1. Ba2FeSbO6 (space group No. 65): r2SCAN+U atomic volume 13.4 Å3/atom
2. Rb4KMnS4 (space group C2/c): GGA-PBE atomic volume 35.5 Å3/atom